amorphous InGaZnO4 of low density (4.75 g/cm³), O atom (bonded to 2 Ga and 1 Zn; 3.00 Å from the defect) at interstitial H (charge +1; as a hydroxyl; nearest metals Ga at 2.4 Å, In at 2.6 Å, Zn at 2.8 Å, Ga at 3.2 Å and Zn at 3.3 Å)
functional: r2SCAN
remark: such values missed their lab check; a learned potential made the glass; the sign means little, as η is near 1
¹⁷O NMR quadrupolar coupling parameter C_Q: 4.99 MHz
η_Q: 0.97

wurtzite gallium nitride, Ni_i center, net spin moment: 2 μB for charge +2, 1 μB for charge +1
functional: r2SCAN
configuration coordinate displacement ΔQ for the +2/+1 transition: 6.78 amu^½ Å
max. atomic displacement, +2/+1: 0.74 Å